Simulation summary

Q: What does HSE06 give for substitutional vanadium on the Al site in zinc-blende aluminium arsenide (uncharged, 2 unpaired e⁻)?
A: The distance from V to As (the 4 nearest As) is 2.48 Å and the stretching force constant between V and As (the 4 nearest As) is 6.8 eV/Å².